Calculated properties

1. ZnIn2Te4 [I-4]: PET-OMAD-S (machine-learned potential) mean atomic volume 32.7 Å3/atom
2. hexagonal GST-147, Pb(Sb) defect (site 2 of 2), 1 out of 12: revTPSS (remark: doubtful: it includes the strain energy of another functional's geometry) energy of substitution -0.31 eV
3. BiSeCl (bismuth selenochloride) [#62], (001) face, slab thickness = 15.0 Å: PBE+D4 calculated energy gap 1.69 eV
4. S4SnZr [#10], 2D sheet, 2 monolayers: PBE+D3(BJ) cleaving energy 0.37 J/m²